DFT results

Q: What does LAK on r2SCAN geometries give for a Zn atom (bonded to 4 O; 1.87 Å from the defect) at an O vacancy (charge +2; the missing O was bonded to 2 Ga and 1 Zn; nearest metals Ga at 1.9 Å, Zn at 1.9 Å, Ga at 2.0 Å, Zn at 3.2 Å and Zn at 3.3 Å) in melt-quenched amorphous InGaZnO<sub>4</sub> (quench rate 3 K/ps) (remark: such values missed their lab check; a learned potential made the glass)?
A: The quadrupole coupling C_Q of ⁶⁷Zn is 19.8 MHz.